Calculated properties

Within HSE06 hybrid DFT, a V_Bi^0 center (5-fold site) in a sheet of Bi2Te3 (30 atoms per supercell) is found to have an ionization energy of 5.00 eV.
Within HISS, the (110) surface of MgSnSb2 (I-42d) (4.6 Å film) is found to have an ionization energy of 5.68 eV.
the (010) PdK2S2 surface (Cmc2_1) (22.9 Å thick) was studied in HISS+SOC, where its ionization energy equals 4.11 eV.
the (11-20) Ca3N2 surface (P-3m1) (9.6 Å thick) was studied in DFT (PBEsol), where its ionization energy equals 2.92 eV.
Within HSE06 hybrid DFT, the (110) MgSO4 surface (I4_1/amd) (4.7 Å thick) is found to have an ionization energy of 9.22 eV.
Within r2SCAN meta-GGA, the (11-20) AgV3S6 surface (R-3) (5.5 Å thick) is found to have an ionization energy of 5.54 eV.
Within r2SCAN meta-GGA, the (010) surface of Sr2GeO4 (Fddd) (10.4 Å film) is found to have an ionization energy of 5.36 eV.
Within DFT (PBEsol), a V_Cl^0 center in a sheet of AlOCl (24 atoms per supercell) (remark: doubtful) is found to have an ionization energy of 5.67 eV.